Simulation summary

r2SCAN meta-GGA predicts that MnPt11Ge24 (#10) (remark: the magnetic order is undecided) has a magnetic moment per atom of 0.00 μB/atom. r2SCAN meta-GGA gives ZnSiAsP (#9) a magnetic moment per atom of 0.00 μB/atom. r2SCAN meta-GGA gives rock-salt CrN a magnetic moment per atom of 0.00 μB/atom. HSE06+D3 predicts that Bi(N3)3 (P-1) has a magnetic moment per atom of 0.00 μB/atom.